Computed values

compound & method & remark & result \\
\hline
conversion of the ring species cyclo[CH(O)CH2CHCHCHCH]* to cyclo[CCH2CH(O)CHCHCH]* with release of H* onto Mo(110) & harmonic transition-state theory on r2SCAN+rVV10//rev-vdW-DF2 & the same calculation in rev-vdW-DF2 missed its lab check on barriers & log10 of the rate constant of the forward reaction in s⁻¹ at 200 °C 7.5; log10 of the rate constant of the forward reaction in s⁻¹ at 300 °C 8.5; log10 of the rate constant of the forward reaction in s⁻¹ at 400 °C 9.2; log₁₀(k_−1/s⁻¹), reverse step, per site with θ = 1 for each reacting adsorbate, T = 300 °C 3.9 \\
CH2NH2(a) → CH2NH(a) + H(a) on the Ru(0001) facet & harmonic transition-state theory on r2SCAN+rVV10//rev-vdW-DF2 & the same calculation in rev-vdW-DF2 missed its lab check on barriers & log10 of the rate constant of the forward reaction in s⁻¹ at 200 °C 2.3; log10 of the rate constant of the forward reaction in s⁻¹ at 300 °C 4.2; log10 of the rate constant of the forward reaction in s⁻¹ at 400 °C 5.5; log₁₀(k_−1/s⁻¹), reverse step, per site with θ = 1 for each reacting adsorbate, T = 300 °C 1.0 \\
the reaction CH3CH(CH3)O* → CH3C(CH3)O* + H* on Rh(111) & harmonic transition-state theory on optB88-vdW//rev-vdW-DF2 & the same calculation in rev-vdW-DF2 missed its lab check on barriers & log10 of the rate constant of the forward reaction in s⁻¹ at 200 °C 7.0; log10 of the rate constant of the forward reaction in s⁻¹ at 300 °C 8.0; log10 of the rate constant of the forward reaction in s⁻¹ at 400 °C 8.7; log₁₀(k_−1/s⁻¹), reverse step, per site with θ = 1 for each reacting adsorbate, T = 300 °C 7.0 \\
CF3(a) → CF2(a) + F(a) on the Ir(211) facet & harmonic transition-state theory on rev-vdW-DF2 & this method missed its lab check on barriers & log10 of the rate constant of the forward reaction in s⁻¹ at 200 °C 12.1; log10 of the rate constant of the forward reaction in s⁻¹ at 300 °C 12.2; log10 of the rate constant of the forward reaction in s⁻¹ at 400 °C 12.3; log₁₀(k_−1/s⁻¹), reverse step, per site with θ = 1 for each reacting adsorbate, T = 300 °C 5.3 \\
elementary step CH2C* → CHC* + H* on Si-terminated MoSi2(10-11) (hexagonal phase) & harmonic transition-state theory on r2SCAN+rVV10//rev-vdW-DF2 & the same calculation in rev-vdW-DF2 missed its lab check on barriers & log10 of the rate constant of the forward reaction in s⁻¹ at 200 °C -0.2; log10 of the rate constant of the forward reaction in s⁻¹ at 300 °C 2.1; log10 of the rate constant of the forward reaction in s⁻¹ at 400 °C 3.7; log₁₀(k_−1/s⁻¹), reverse step, per site with θ = 1 for each reacting adsorbate, T = 300 °C -0.2 \\
C2H2(ads) → CHC(ads) + H(ads) on CoAl(110) with mixed Al/Co termination & harmonic transition-state theory on rev-vdW-DF2 & this method missed its lab check on barriers & log10 of the rate constant of the forward reaction in s⁻¹ at 200 °C 2.8; log10 of the rate constant of the forward reaction in s⁻¹ at 300 °C 4.8; log10 of the rate constant of the forward reaction in s⁻¹ at 400 °C 6.2; log₁₀(k_−1/s⁻¹), reverse step, per site with θ = 1 for each reacting adsorbate, T = 300 °C 5.5; log10 of the reaction probability per incident gas molecule at 300 °C 0.0 \\